First-principles data

Task: estimate the r²SCAN result for the (0001) surface of Hf2GaC in P63/mmc (ending in Ga over Hf).
Answer: WF 4.5 eV

Q: What does r²SCAN give for the (10-11) surface of LaAl12O19 in P63mc (ending in La over 2 O, 3 O (out of 5 O), 3 Al (out of Al3O2), Al (out of AlO), Al (out of AlO), AlO4 (out of Al2O4) and 2 O)?
A: The WF is 3.4 eV.

Q: What does r²SCAN give for the (001) surface of Zr5TiZn4 in P4/mmm (ending in Zr over Ti)?
A: The WF is 3.2 eV.

Task: estimate the r²SCAN result for the (10-11) facet of titanium niobium sulfide (TiNb3S6) in P6322 (top layer S, then S, Nb, S, S, Nb, S and Ti).
Answer: WF 4.8 eV